r²SCAN+rVV10 run on La2BiAs (space group P4/mmm, #123), at 2 gigapascals finished: near-Fermi-level density of states (DOS, window half-width ≈ 0.2 eV) = 0.071 states/eV per atom
DFT-r2SCAN run on TiWAs (space group P-62m, #189) finished: near-Fermi-level density of states (DOS, window half-width ≈ 0.2 eV) = 0.361 states/eV per atom
DFT (LDA) run on Li2CaGe (space group Fm-3m, #225) finished: near-Fermi-level density of states (DOS, window half-width ≈ 0.2 eV) = 0.073 states/eV per atom
DFT-HSE06 run on HgTaNi2 (space group P4/mmm) finished: near-Fermi-level density of states (DOS, window half-width ≈ 0.2 eV) = 0.255 states/eV per atom, Fermi velocity averaged over the Fermi surface = 6.736 10⁵ m/s
DFT (LDA) run on U2Ni2In (space group P4/mbm, #127), +2.4% biaxial (001) strain at constant perpendicular cell length finished: near-Fermi-level density of states (DOS, window half-width ≈ 0.2 eV) = 2.552 states/eV per atom, spin polarization near the Fermi level = 70.67 %, maximum atom-resolved spin moment = 0.990 Bohr magnetons
r²SCAN+D3(BJ)-ATM run on Pd5Ag (space group C2/m), +2% biaxial strain in the (001) plane finished: near-Fermi-level density of states (DOS, window half-width ≈ 0.2 eV) = 1.615 states/eV per atom, E_strained − E_unstrained = 9.854 meV per atom, mean in-plane stress σ_∥ (positive = tensile) = 4.916 GPa
DFT-r2SCAN run on Y3ScGeBiSe2 (space group Pm, #6), keeping the Y3ScGeBiTe2 lattice finished: near-Fermi-level density of states (DOS, window half-width ≈ 0.2 eV) = 0.330 states/eV per atom
DFT (LDA) run on ZrTaNi2Si4 (space group P4mm, #99) finished: near-Fermi-level density of states (DOS, window half-width ≈ 0.2 eV) = 0.712 states/eV per atom, maximum atom-resolved spin moment = 0.000 Bohr magnetons
HSE12s run on Sr2Pd4ZnPb3 (space group P-4m2) finished: near-Fermi-level density of states (DOS, window half-width ≈ 0.2 eV) = 0.426 states/eV per atom
HSE03 run on Mg3PtAu2 (space group P4/mmm, #123) finished: near-Fermi-level density of states (DOS, window half-width ≈ 0.2 eV) = 0.268 states/eV per atom
HISS run on Pb2SiC (space group R3m), at 1 GPa finished: near-Fermi-level density of states (DOS, window half-width ≈ 0.2 eV) = 0.216 states/eV per atom
DFT-r2SCAN run on BaAg5 (space group P6/mmm) finished: near-Fermi-level density of states (DOS, window half-width ≈ 0.2 eV) = 0.501 states/eV per atom
revTPSS run on NiZn3 (space group I4/mmm, #139) finished: near-Fermi-level density of states (DOS, window half-width ≈ 0.2 eV) = 0.280 states/eV per atom, Fermi velocity averaged over the Fermi surface = 8.076 10⁵ m/s
revTPSS run on Pb2H3Br (space group P-3m1, #164) finished: near-Fermi-level density of states (DOS, window half-width ≈ 0.2 eV) = 0.015 states/eV per atom
r²SCAN+rVV10+SOC run on 1T-NbSe2 (space group P-3m1, #164), [1-100] axis strained uniaxially by -1.2% finished: near-Fermi-level density of states (DOS, window half-width ≈ 0.2 eV) = 0.571 states/eV per atom, Fermi velocity averaged over the Fermi surface = 4.714 10⁵ m/s
SCAN run on Pt2Al3 (space group P-3m1, #164), [0001] axis strained uniaxially by -2.4% finished: near-Fermi-level density of states (DOS, window half-width ≈ 0.2 eV) = 0.176 states/eV per atom
MGGAC run on Ti3Pd3Si2Ge (space group P-6, #174) finished: near-Fermi-level density of states (DOS, window half-width ≈ 0.2 eV) = 0.439 states/eV per atom
DFT (LDA) run on CeRu2As2 (space group I4/mmm, #139), (001) biaxial strain, ε = +2% finished: near-Fermi-level density of states (DOS, window half-width ≈ 0.2 eV) = 1.523 states/eV per atom, spin polarization near the Fermi level = 45.49 %, maximum atom-resolved spin moment = 0.428 Bohr magnetons
SCAN+rVV10 run on CaMg2Ir (space group Cmcm) finished: near-Fermi-level density of states (DOS, window half-width ≈ 0.2 eV) = 0.391 states/eV per atom
N12 run on SmFeGe (space group P4/nmm, #129) finished: near-Fermi-level density of states (DOS, window half-width ≈ 0.2 eV) = 2.806 states/eV per atom, spin polarization near the Fermi level = 77.13 %, maximum atom-resolved spin moment = 5.553 Bohr magnetons
DFT-PBEsol run on Ti (space group R-3m), +0.8% uniaxial strain along [1-100] finished: near-Fermi-level density of states (DOS, window half-width ≈ 0.2 eV) = 1.242 states/eV per atom, Fermi velocity averaged over the Fermi surface = 2.754 10⁵ m/s, E_strained − E_unstrained = 0.260 meV per atom, σ_uniaxial (tensile > 0) = 0.806 GPa
r²SCAN+SOC run on VMoNi8 (space group P4/m, #83), [100] axis strained uniaxially by +0.8% finished: near-Fermi-level density of states (DOS, window half-width ≈ 0.2 eV) = 1.098 states/eV per atom
DFT (LDA) run on HfZrTa2NbC5 (space group Imm2, #44), (001) biaxial strain, ε = +1.5% finished: near-Fermi-level density of states (DOS, window half-width ≈ 0.2 eV) = 0.322 states/eV per atom
DFT-PBEsol run on Ni2Cu7 (space group Immm) finished: near-Fermi-level density of states (DOS, window half-width ≈ 0.2 eV) = 0.668 states/eV per atom